Calculated properties

Q: What does DFT-r2SCAN give for Au₄Pd₂Y [I4/mmm]?
A: The L* value is 78, the redness (a*) is 2, the b* value is 1 and the metric chroma C*ab is 2.

Q: What does DFT-r2SCAN give for AuLa₆Zn₅ [Immm]?
A: The L* value is 83, the redness (a*) is -5, the b* value is 1 and the metric chroma C*ab is 5.

Task: estimate the DFT-r2SCAN result for BNiRh [Fdd2].
Answer: L* value 76, redness (a*) 3, b* value 7 and metric chroma C*ab 7

Q: What does DFT-r2SCAN give for CrRuV₂ [P4/mmm]?
A: The L* value is 82, the redness (a*) is -1, the b* value is -1 and the metric chroma C*ab is 1.